Compound	Space group	Method	Result
Sn2SiSe4	Pc	r²SCANh	total magnetic moment per atom 0.00 μB/atom
ScZr2Zn	P4/mmm	r2SCAN	total magnetic moment per atom 0.00 μB/atom
Hg2WO4	C2/c	an optimally tuned hybrid with spin-orbit coupling	calculated band-gap energy 3.23 eV
CoPtCu2Au7O2	R3m	r²SCAN+rVV10	mass density 15.95 g cm⁻³; energy relative to the most stable decomposition products 41 meV per atom; cohesion energy 4.32 eV atom⁻¹; density of states at the Fermi level 0.25 per eV per atom